First-principles data

- amorphous HfO2 with 6.7 OH/nm², (cyclopentadienyl)tris(dimethylamido)zirconium adsorbed on a full inhibitor layer of aniline (bound by aniline + OH* → C6H6N* + H2O; 4.2 per nm²), less one molecule per cell,, 1.19 nm² supercell: r²SCAN+rVV10 (remark: one patch of a glass that a learned potential made) d(H_mol···C_inh), shortest 2.69 Å, h(Zr) of the precursor above the uppermost heavy atom of the unperturbed layer 1.7 Å, Bader net charge of the adsorbate 0.00 e
- amorphous Si3N4 surface with 4.3 NH2 nm⁻² and 4.3 NH nm⁻², tricarbonyl(1,3-cyclohexadiene)ruthenium adsorbed on a full inhibitor layer of acetic acid (bound by AcOH + NH2* → C2H3O2* + NH3; 4.3 per nm²), 1.16 nm² supercell: r²SCAN+rVV10 (remark: one patch of a glass that a learned potential made; the slab has a lower form) d(H_mol···C_inh), shortest 2.70 Å, h(Ru) of the precursor above the uppermost heavy atom of the unperturbed layer 1.4 Å, Bader net charge of the adsorbate 0.00 e